DFT results

compound; symmetry; case; method; remark; result
YAl3N4; Cm, #8; sodium-for-aluminum substitution (NaAl), ordered compound, not a random alloy, Wyckoff site 2a, 4 × N at d_avg = 1.95 Å; r²SCAN; -; "unpaired-spin count for q = 0 0.0; unpaired-spin count for q = -1 1; unpaired-spin count for q = -2 0.0; μ_Na in the PAW sphere at defect charge state q = -1 0.00 μ_B"
cubic GaSb; -; tungsten interstitial defect (W_i); r2SCAN+rVV10; "the spin is unsure; a lower state may be missing"; "unpaired-spin count for q = +1 1; unpaired-spin count for q = 0 0.0; μ_W in the PAW sphere at defect charge state q = +1 0.68 μ_B"
ordered Hf0.5Zr0.5O2; P21, #4; tantalum-for-zirconium substitution (TaZr), alloy with ordered site occupancies; r²SCAN; the spin is unsure; "unpaired-spin count for q = +1 0.0; unpaired-spin count for q = 0 1; unpaired-spin count for q = -1 2; μ_Ta in the PAW sphere at defect charge state q = 0 0.66 μ_B; μ_Ta in the PAW sphere at defect charge state q = -1 1.16 μ_B"
B4C; Cm, #8; aluminum interstitial defect (Al_i); r²SCAN; "the spin is unsure; a lower state may be missing"; "unpaired-spin count for q = +3 0.0; unpaired-spin count for q = +2 1; unpaired-spin count for q = +1 0.0; unpaired-spin count for q = -1 0.0; unpaired-spin count for q = -2 1; μ_Al in the PAW sphere at defect charge state q = +2 0.00 μ_B"
trigonal YOF; -; carbon-for-fluorine substitution (CF); r²SCAN; the spin is unsure; "unpaired-spin count for q = +5 0.0; unpaired-spin count for q = +3 0.0; unpaired-spin count for q = +1 2; unpaired-spin count for q = -1 2; unpaired-spin count for q = -2 1; unpaired-spin count for q = -3 0.0"
Al7BN8; Cm, #8; zinc interstitial defect (Zn_i), alloy with ordered site occupancies; r²SCAN; "the spin is unsure; a lower state may be missing"; "unpaired-spin count for q = +2 0.0; unpaired-spin count for q = 0 0.0"
cubic Y2O3; Ia-3, #206; titanium interstitial defect (Ti_i); r²SCAN; "the spin is unsure; a lower state may be missing"; "unpaired-spin count for q = +4 0.0; unpaired-spin count for q = +3 1; unpaired-spin count for q = +2 2; unpaired-spin count for q = +1 3; μ_Ti in the PAW sphere at defect charge state q = +3 0.79 μ_B; μ_Ti in the PAW sphere at defect charge state q = +2 1.46 μ_B"
4H-SiC; P63mc, #186; rhodium-for-silicon substitution (RhSi), Wyckoff 2b site, 4-fold coordinated by C, mean neighbour distance 1.89 Å; r²SCAN; the spin is unsure; "unpaired-spin count for q = +1 0.0; unpaired-spin count for q = 0 1; unpaired-spin count for q = -1 2; unpaired-spin count for q = -2 3; μ_Rh in the PAW sphere at defect charge state q = 0 0.41 μ_B; μ_Rh in the PAW sphere at defect charge state q = -1 0.84 μ_B"
ordered Sc0.125Al0.875N; Cm, #8; tantalum-for-aluminum substitution (TaAl), ordered compound, not a random alloy, Wyckoff site 2a, 4 × N at d_avg = 1.91 Å; r²SCAN; the spin is unsure; "unpaired-spin count for q = +2 0.0; unpaired-spin count for q = +1 1; unpaired-spin count for q = -2 2; μ_Ta in the PAW sphere at defect charge state q = +1 0.61 μ_B; μ_Ta in the PAW sphere at defect charge state q = -2 0.76 μ_B"
rutile MgF2; -; hafnium-for-magnesium substitution (HfMg); r²SCAN; the spin is unsure; "unpaired-spin count for q = +2 0.0; unpaired-spin count for q = +1 1; unpaired-spin count for q = 0 2; unpaired-spin count for q = -1 1; μ_Hf in the PAW sphere at defect charge state q = +1 0.71 μ_B; μ_Hf in the PAW sphere at defect charge state q = 0 1.19 μ_B"
hexagonal La2O3; P-3m1; Rh on La's site; r²SCAN; the spin is unsure; "unpaired-spin count for q = +5 3; unpaired-spin count for q = +3 3; unpaired-spin count for q = +2 2; unpaired-spin count for q = +1 3; unpaired-spin count for q = 0 2; unpaired-spin count for q = -1 1"
2H-MoSe2; P63/mmc; interstitial H; r2SCAN+rVV10; -; "unpaired-spin count for q = +1 0.0; unpaired-spin count for q = 0 1; unpaired-spin count for q = -1 0.0; μ_H in the PAW sphere at defect charge state q = 0 -0.01 μ_B"
α-Si3N4; -; zirconium-for-silicon substitution (ZrSi), Wyckoff 6c, CN = 4 (N), d_avg = 1.74 Å; r²SCAN; the spin is unsure; "unpaired-spin count for q = 0 0.0; unpaired-spin count for q = -1 1; unpaired-spin count for q = -3 1; unpaired-spin count for q = -4 0.0; μ_Zr in the PAW sphere at defect charge state q = -1 0.45 μ_B; μ_Zr in the PAW sphere at defect charge state q = -3 0.41 μ_B"
B-Ta2O5; -; calcium-for-tantalum substitution (CaTa); r²SCAN; -; "unpaired-spin count for q = -1 0.0; unpaired-spin count for q = -2 1; unpaired-spin count for q = -3 0.0"
tetragonal PbTiO3; P4mm, #99; yttrium-for-lead substitution (YPb); r²SCAN; -; "unpaired-spin count for q = +1 0.0; unpaired-spin count for q = 0 1"
baddeleyite (ZrO2); -; rhodium-for-zirconium substitution (RhZr); r²SCAN; the spin is unsure; "unpaired-spin count for q = +4 3; unpaired-spin count for q = +2 3; unpaired-spin count for q = +1 2; unpaired-spin count for q = 0 1; unpaired-spin count for q = -1 0.0; unpaired-spin count for q = -3 0.0"